Computed values

Q: What does PBE0-D3(BJ)//ωB97X-D3(BJ) give for the gas-phase dissociative ionization e⁻ + RhCp(vtms) → Rh(vtms)⁺ (rearranged) + Cp + 2 e⁻ (vtms: vinyltrimethylsilane) (remark: not checked against measurements)?
A: The 0 K thermochemical threshold energy is 9.78 eV.

Task: estimate the PBE0-D3(BJ)//ωB97X-D3(BJ) result for the gas-phase ion-pair formation e⁻ + ZrF(NMe2)2 → ZrF(NMe2)⁻ + NMe2⁺ (rearranged) + e⁻ (remark: not checked against measurements).
Answer: 0 K thermochemical threshold energy 9.24 eV

Q: What does r2SCAN-D4//ωB97X-D3(BJ) give for the gas-phase dissociative ionization e⁻ + Sb(SiMe3)Cl2 → SbCl2⁺ + SiMe3 + 2 e⁻ (remark: not checked against measurements)?
A: The 0 K thermochemical threshold energy is 10.71 eV.

Q: What does CCSD(T)//ωB97X-D3(BJ) give for the gas-phase ion-pair formation e⁻ + Hf(NMe2)(OEt) → Hf(NMe2)⁺ + OEt⁻ + e⁻ (remark: not checked against measurements; spin-contaminated)?
A: The 0 K thermochemical threshold energy is 9.56 eV.

Q: What does B2GP-PLYP-D3(BJ)//ωB97X-D3(BJ) give for the gas-phase dissociative ionization e⁻ + ZrCl2(NMe2) → ZrCl2 + NMe2⁺ (rearranged) + 2 e⁻ (remark: not checked against measurements)?
A: The 0 K thermochemical threshold energy is 9.96 eV.

Q: What does PBE0-D3(BJ)//ωB97X-D3(BJ) give for electron-impact dissociative attachment of GaCl2(NiPr2) gas forming GaCl(NiPr2) and Cl⁻ (remark: not checked against measurements)?
A: The 0 K thermochemical threshold energy is 0.77 eV.

Q: What does B2GP-PLYP-D3(BJ)//ωB97X-D3(BJ) give for the gas-phase dissociative electron attachment e⁻ + AsCl2(OiPr) → AsCl2⁻ + OiPr (remark: not checked against measurements; a ground state's spin is unsure)?
A: The 0 K thermochemical threshold energy is 1.62 eV.

Q: What does ωB97M-V//ωB97X-D3(BJ) give for the gas-phase dissociative electron attachment e⁻ + Mg(SiMe3)Cl → MgCl⁻ + SiMe3 (remark: not checked against measurements)?
A: The 0 K thermochemical threshold energy is 0.91 eV.

Q: What does ωB97M-V//ωB97X-D3(BJ) give for the gas-phase dissociative electron attachment e⁻ + CoCp(CO)(NCMe) → CoCp(NCMe)⁻ + CO (NCMe: acetonitrile) (remark: not checked against measurements; a ground state's spin is unsure)?
A: The 0 K thermochemical threshold energy is -0.07 eV.

Task: estimate the r2SCAN-D4//ωB97X-D3(BJ) result for the gas-phase dissociative ionization e⁻ + WO2(NEt2)2 → WO(NEt2)2 + O⁺ + 2 e⁻ (remark: not checked against measurements).
Answer: 0 K thermochemical threshold energy 21.16 eV

Q: What does CCSD(T)//ωB97X-D3(BJ) give for the gas-phase dissociative ionization e⁻ + C2F5CH=CH2 → CH2CHCF2CF2 + F⁺ + 2 e⁻ (parent molecule: 3,3,4,4,4-pentafluoro-1-butene)?
A: The 0 K thermochemical threshold energy is 22.71 eV.

Task: estimate the CCSD(T)//ωB97X-D3(BJ) result for the ion-pair process e⁻ + Co(CO)2(NO)(OH2) → [Co(CO)2(NO)]⁻ + [H2O]⁺ + e⁻ (gas phase) (remark: not checked against measurements; some of this molecule's thresholds have a large triples correction).
Answer: 0 K thermochemical threshold energy 11.32 eV

Q: What does r2SCAN-D4//ωB97X-D3(BJ) give for the gas-phase dissociative ionization e⁻ + ZrF2(NMe2) → ZrF2 + NMe2⁺ (rearranged) + 2 e⁻ (remark: not checked against measurements; a ground state's spin is unsure)?
A: The 0 K thermochemical threshold energy is 9.97 eV.

Q: What does r2SCAN-D4//ωB97X-D3(BJ) give for the gas-phase dissociative ionization e⁻ + IrCp(CO)(thf) → IrCp(thf) + CO⁺ + 2 e⁻ (thf: tetrahydrofuran) (remark: not checked against measurements; a ground state's spin is unsure)?
A: The 0 K thermochemical threshold energy is 16.97 eV.

Task: estimate the CCSD(T)//ωB97X-D3(BJ) result for the gas-phase dissociative ionization e⁻ + LaH(NMe2)2 → La(NMe2)2⁺ + H + 2 e⁻ (remark: not checked against measurements).
Answer: 0 K thermochemical threshold energy 7.48 eV

Q: What does ωB97M-V//ωB97X-D3(BJ) give for the gas-phase ion-pair formation e⁻ + W(CO)5(thf) → W(CO)4(thf)⁻ + CO⁺ + e⁻ (thf: tetrahydrofuran) (remark: not checked against measurements)?
A: The 0 K thermochemical threshold energy is 14.76 eV.